Computed values

HSE06 hybrid DFT predicts that monoclinic Nb2TaV2Al (C2/m, No. 12) (remark: doubtful: it includes the strain energy of another functional's geometry) has a Nb2V3Al–Nb2Ta3Al mixing energy (R-3m endmembers as reference) of -2.034 meV/atom.